- TiO2/HfO2 superlattice (rutile phase, (100) stacking), 5 and 1 cation planes in turn, stress-free, space group P2/m, the ideal rutile cell's axes, single domain at 0 K and fixed strain: LDA (remark: the same calculation in r2SCAN+rVV10 missed its lab check; the rutile cell can't hold a distortion that may lower it; functionals disagree on whether it's polar; undoped rutile TiO2 comes out much too soft) average static permittivity ⟨εs⟩ 2000, static dielectric constant perpendicular to the layers 109, static relative permittivity along the a axis 109, zero-frequency dielectric constant for E ∥ b 142, static dielectric constant along c 5740
- OH-terminated a-WO3 (4.1 OH/nm²) as a model for tungsten native oxide, reaction O-H* + MoCl5 → O-MoCl4* + HCl, 1.46 nm² cell, gas at 10 Pa: transition-state theory on HSE06-D3(BJ)//r²SCAN+rVV10 (remark: r2SCAN+rVV10 missed its lab check on sticking probabilities; a lower path may exist; one patch of a glass that a learned potential made) Arrhenius activation energy Ea with the adsorbed state as initial state, T = 250 °C 1.18 eV, log10 of the rate constant from the adsorbed state in s⁻¹ at 250 °C 2.4, log10(k_−1/s⁻¹) for the reverse step at 250 °C 11.9, log10 of the reactive uptake coefficient at 250 °C -3.0
- amorphous indium gallium zinc oxide with an atomic ratio of In:Ga:Zn = 4:2:3, O atom (bonded to 1 In and 2 Ga; 2.71 Å from the defect) at an O vacancy holding one H (charge -1; as H on metal; the missing O was bonded to 1 In, 1 Ga and 1 Zn; nearest metals Zn at 1.8 Å, In at 1.8 Å, In at 2.8 Å, In at 2.9 Å and Ga at 3.1 Å): r2SCAN (remark: such values missed their lab check; a learned potential made the glass; metals trap two of the electrons, and in HSE06 such forms are almost never as stable as charge +1) nuclear quadrupole coupling constant C_Q of ¹⁷O -4.19 MHz, EFG asymmetry parameter η 0.77
- gas-phase dissociative ionization e⁻ + Si(O)HMe → Si(O)H⁺ (rearranged) + CH3 + 2 e⁻: B2GP-PLYP-D3(BJ)//ωB97X-D3(BJ) (remark: not checked against measurements) thermochemical onset at 0 K 9.82 eV
- AgLi2Sn (F-43m): PBEsol (remark: not checked against measurements) total Fermi surface area, summed over both spins 25.6 Å⁻², mean Fermi velocity vF 10.6 ×10⁵ m/s, DOS at EF 0.261 states/(eV atom)
- bare Cu(111), HfCl4 adsorbed on a full inhibitor layer of acetylacetone (enol) (bound by Hacac → C5H7O2* + ½ H2; 2.7 per nm²), 1.48 nm² cell, gas at 10 Pa: transition-state theory on optB88-vdW//r²SCAN+rVV10 (remark: not checked against measurements; the inhibitors move aside, over an unknown barrier; with estimated vibrations) log10 of the equilibrium fractional coverage by the intact molecule at 250 °C, ignoring reactions 0.0
- polar orthorhombic (Pca21) HfO2, stress-free, lowest unconstrained path found for polarization reversal in 32 formula units: r²SCAN+rVV10 (remark: not checked against measurements) activation barrier for ferroelectric switching 60.9 meV per formula unit
- 2L WSe2 (3R, AbA/BcB), under a vertical pressure of 1 GPa, sites lettered from the bottom, anions in capitals: HSE06 on r²SCAN+rVV10 geometries (remark: not checked against measurements) VB splitting at K (top two bands) 68 meV, difference in mean electrostatic potential at the atomic sites (upper layer minus lower) -57.3 mV